| crystal | symmetry | case | functional | remark | result |
|---|---|---|---|---|---|
| bare tungsten (110) substrate | - | band of the antisymmetric C-H stretch of CH3 bonded to Si (2 modes per cell) at the reacting site after the step SiMe3(NMe2) → SiMe3* + NMe2*, cell covering 1.1 square nanometres | PBEsol | the product may have lower forms | avg. bond length (stretching bonds) 1.103 Å |
| amorphous In-Zn-O with In:Zn = 2:1 | - | O atom (of a hydroxyl; neighbours Zn at 2.05 Å (which has 4 O), In at 2.13 Å (6 O), In at 2.26 Å (5 O); H at 0.983 Å; 0.98 Å from the defect) at interstitial H (charge -1; as a hydroxyl; nearest metals In at 2.4 Å, In at 2.5 Å, Zn at 2.6 Å, In at 2.7 Å and In at 2.8 Å) | r²SCAN | such values missed their lab check; a learned potential made the glass; it may ionize in a larger cell; metals trap two of the electrons, and in HSE06 such forms are almost never as stable as charge +1; includes a lasting rearrangement of the glass | ¹⁷O quadrupole coupling C_Q (eQV_zz/h) -4.79 MHz; EFG tensor asymmetry 0.18 |
| substitutional hafnium (Hf_Zn) near the interface in an amorphous HfO₂-on-InGaZn₄O₇ stack, both layers amorphous | - | site in the amorphous InGaZn₄O₇ film, 2.1 Å off interface 1, CN = 4 (O) | HSE06 | one site in one model | net spin magnetic moment in charge state +2 0.00 μB; closest-neighbor bond length of the Hf atom, to O, charge state +2 2.034 Å; IAO charge of the Hf atom, charge state +2 1.50 e |
| amorphous Ga-Zn-O with Ga:Zn = 2:1 | - | O atom (bonded to 3 Ga; 3.97 Å from the defect) at an O vacancy with one H 3.5 Å away (charge -1; as H on metal; the missing O was bonded to 2 Ga and 1 Zn; the metals nearest to the vacant site are Ga at 1.3 Å, Ga at 1.8 Å, Zn at 2.1 Å, Ga at 3.2 Å and Ga at 3.5 Å) | HSE06 on r²SCAN geometries | such values missed their lab check; a learned potential made the glass; metals trap two of the electrons | ¹⁷O quadrupole coupling C_Q (eQV_zz/h) 6.05 MHz |
| isolated Mn adatom at the A-type step (square microfacet) of Os(0001) | - | - | r²SCAN+rVV10 | this method missed its lab check on barriers | upper-terrace surface diffusion activation energy, hop mechanism 0.168 eV; step-edge diffusion barrier (hopping along the step's foot) 0.612 eV; E_hop for descent over the step (from the upper edge) 0.251 eV; Ehrlich–Schwöbel barrier via hopping (saddle-point energy at the step minus that on the terrace) 0.216 eV |
| NbAl3 | I4/mmm | dissolved In, rich limits set by the pure elements or spontaneous vacancies, ignoring other compounds | optB86b-vdW on r²SCAN geometries | the same calculation in r2SCAN missed its lab check | activation energy for Al-vacancy-mediated diffusion at equilibrium under Nb-rich conditions, referenced to the most stable site 2.30 eV; activation energy for Al-vacancy-mediated diffusion at equilibrium under Al-rich conditions, referenced to the most stable site 2.86 eV |
| MgAl₂O₄ in non-crystalline form | - | reaction Al-O + HF → Al-F + H-O of one molecule with one Al-O bond, at one 1.84 Å bond picked for a low transition state, with the attacked Al bonded to 5 O, and the leaving O to 2 Al and 1 Mg at angles of 94° and 141° to the bond, before the molecule comes | r²SCAN+rVV10 | a learned potential made the glass | QTAIM charge of the attacked Al center 2.49 e; net Bader charge on the departing O -1.64 e |
| CH4 adsorbed on Al-terminated γ-TiAl(110) precovered with 10.2 CH3 per nm² | - | 1.37 nm² cell | RPBE//rev-vdW-DF2 | the same calculation in rev-vdW-DF2 missed its lab check on clean surfaces; the surface itself rearranges; the layer rearranges into a lower form than its reference; may include a further rebuilding of the surface | energy of adsorption (negative = exothermic) 0.05 eV; E_ads − E_ads(clean surface), positive if weaker 0.01 eV |